| Crystal | Symmetry | Theory | Result |
|---|---|---|---|
| Ni₂Pt₃O₈ | C2/m | r2SCAN+U shifted to the HSE06 gap | n (λ = 589 nm, E at 3° to a) 2.48; index of refraction along b at a wavelength of 589 nm 2.69; refractive index n for 589 nm light polarised almost normal to the a–b plane 2.72 |
| Nb₆WPt | I4/mmm | r2SCAN | spectral extent of optical hyperbolicity 0.00 eV; average interband contribution to Im(ε) in the 800–2500 nm range 68 |